Calculated properties

r²SCAN with HSE06's shift gives Al$_2$O$_3$–SiO$_2$ glass (56.2 mol% Al$_2$O$_3$, 43.8 mol% SiO$_2$) (remark: a learned potential made the glass) a calculated Tauc gap of 5.961 eV and a refractive index at 633 nm of 1.617.
r²SCAN with HSE06's shift predicts that Ge$_{37}$Te$_{30}$Se$_{14}$S$_{19}$ glass (at.%) (remark: a learned potential made the glass) has a refractive index at 1550 nm of 3.224.
r²SCAN+rVV10 gives Ga$_2$O$_3$–SiO$_2$–In$_2$O$_3$–ZnO glass (46.6 mol% Ga$_2$O$_3$, 36.6 mol% SiO$_2$, 6.1 mol% In$_2$O$_3$, 10.7 mol% ZnO) (remark: a learned potential made the glass; this method failed its lab check; its conductivities tend to be low) a Allen-Feldman thermal conductivity at 300 K of 0.703 W/(m K) and a thermal diffusivity at 300 K of 0.304 mm²/s.
HSE06 predicts that a Fe interstitial in Si$_{0.4286}$N$_{0.5714}$ glass (⟨…⟩ over sites) (remark: this method missed its lab check in oxides; a learned potential made the glass; only 2 of 6 sites gave a value) has a vertical level above valence band (charge +1 to 0) of 3.81 eV and a vertical level below conduction band (charge +1 to 0) of 0.64 eV.
r²SCAN+rVV10 gives Ga$_2$O$_3$–SnO$_2$–ZnO glass (29 mol% Ga$_2$O$_3$, 45.2 mol% SnO$_2$, 25.8 mol% ZnO) (remark: a learned potential made the glass) a harmonic heat capacity (100 K) of 0.184 J/(g K), a harmonic heat capacity (150 K) of 0.274 J/(g K), a harmonic heat capacity (200 K) of 0.345 J/(g K), a harmonic heat capacity (250 K) of 0.398 J/(g K), a harmonic heat capacity (300 K) of 0.437 J/(g K) and a harmonic heat capacity (400 K) of 0.487 J/(g K).
r²SCAN+rVV10 gives Si$_{0.69}$Al$_{0.31}$O$_{0.74}$N$_{0.74}$ glass (remark: a learned potential made the glass) a harmonic heat capacity (500 K) of 0.976 J/(g K) and a harmonic heat capacity (600 K) of 1.04 J/(g K).
r²SCAN+rVV10 predicts that La$_2$O$_3$–Ta$_2$O$_5$–TeO$_2$ glass (14.1 mol% La$_2$O$_3$, 14.1 mol% Ta$_2$O$_5$, 71.8 mol% TeO$_2$) (remark: a learned potential made the glass) has a density of 6.130 g/cm³, a Young's modulus of 57.020 GPa, a mean coordination of the cations of 5.168, a mean bond length of 2.154 Å and a formation energy of -2.144 eV/atom.
r²SCAN predicts that amorphous Si59Al29Y7Ti5 oxynitride with 28% N (remark: a learned potential made the glass) has a calculated gap with tail states of 2.603 eV.